harmonic transition-state theory on RPBE//rev-vdW-DF2 predicts that the reaction MoCp(CO)2(NO)* → MoCp(CO)(NO)* + CO* on Mo(110) precovered with 1.1 (Cp) per nm² (1.75 nm² cell) (remark: it may split as it lands; the barrier may be too high, as the path starts above the reactants' lowest state; may be too fast, as any rise to the separated fragments isn't counted) has a decadic logarithm of the forward rate coefficient in s⁻¹ at 200 °C of 7.4, a decadic logarithm of the forward rate coefficient in s⁻¹ at 300 °C of 8.4 and a decadic logarithm of the forward rate coefficient in s⁻¹ at 400 °C of 9.1.
harmonic transition-state theory on RPBE//rev-vdW-DF2 predicts that the reaction CH3CNHC* → CH3CNC* + H* on Ru(0001) has a decadic logarithm of the forward rate coefficient in s⁻¹ at 200 °C of 3.0, a decadic logarithm of the forward rate coefficient in s⁻¹ at 300 °C of 4.8, a decadic logarithm of the forward rate coefficient in s⁻¹ at 400 °C of 6.1 and a log10(k_rev/s⁻¹) at 300 °C, per site at unit coverages of 2.4.